diamond cubic elemental silicon (Fd-3m), Co(i) diffusion, path: the lowest for long-range travel, charge +1 | r²SCAN (remark: this method missed its lab check) | migration volume ΔVm = ∂Em/∂P: 4.3 Å^3 | strain derivative of the migration barrier for biaxial strain in the (001) plane (tensile positive), minimum over orientations: -47 meV/% | rate of change of the diffusion barrier with equibiaxial tensile strain in the (001) plane, highest value over orientations: -21 meV/% | minimum strain derivative of the migration barrier over orientations, uniaxial stress along [110] (tensile strain positive): -31 meV/% | maximum strain derivative of the migration barrier over orientations, uniaxial stress along [110] (tensile strain positive): -10 meV/%
hafnium dioxide (Pca21), H(i) diffusion, path: the lowest for long-range travel along one line, charge +1 | DD-r2SCAN (remark: a rival form or path lies close; not checked against measurements) | migration volume ΔVm = ∂Em/∂P: 0.4 Å^3 | slope of migration energy vs. tensile biaxial strain in the (001) plane: -46 meV/% | change in migration barrier per unit tensile strain, uniaxial stress along [100]: -15 meV/%
4H-carborundum, Te–vacancy pair moving on the Si sublattice, path: the lowest for long-range travel within one plane, charge +1 | r²SCAN (remark: a rival form or path lies close; not checked against measurements) | migration volume ΔVm = ∂Em/∂P: 11.6 Å^3